Benchmark for LiBiO3 (Pccn)

Band gap
- calculated, DFT-HSE06: 1.60 eV
- calculated, G0W0 with spin-orbit coupling: 1.81 eV
- calculated, HSE06 with spin-orbit coupling: 1.64 eV
- calculated, DFT-r2SCAN: 0.72 eV
- calculated, r2SCAN+rVV10: 0.78 eV
- calculated, r2SCAN0: 2.86 eV
- calculated, r2SCANh: 1.53 eV
- lab: 1.8 eV (optical gap, diffuse reflectance)
- lab: 1.7 eV (optical gap, diffuse reflectance)